r²SCAN gives HMn3Pt [P-4m2] a largest atom-resolved magnetic moment of 3.42 Bohr magnetons, a μ_0M of 0.00 T, an unsigned degree of spin polarisation at E_F of 0.00 % and an E(lowest non-FM order) − E(FM) of -250 meV per magnetic atom. r²SCAN gives MnPdGe2 [Pmn21] a calculated density of 8.02 g/cc, a decomposition energy (negative if stable) of 45 meV atom⁻¹, an atomization energy per atom of 4.03 eV/atom and an electronic DOS g(E_F) of 0.35 per eV per atom.